Computed values

We ran HSE06 ΔSCF on r2SCAN+rVV10 geometries on a Hf atom (in C2H6HfO2; bonded to 2 O, and to 3 O of the surface) of the adsorbed product of the step O-H* + O-Hf(OMe)3* → (O)2Hf(OMe)2* + MeOH (earlier: Hf(OMe)4 monomer binds at O-H and loses OMe as MeOH) on OH-terminated m-HfO₂(-111) (terminal OH: 2.3 nm⁻², bridging OH: 2.3 nm⁻²) (adsorbed at an areal density of 0.76/nm²) (remark: its lab check passed, but had no case like this; the product may have lower forms; less sure for a transition metal in a compound) and found that its Hf 4f7/2 relative binding energy (substrate line set to zero) is -0.22 eV.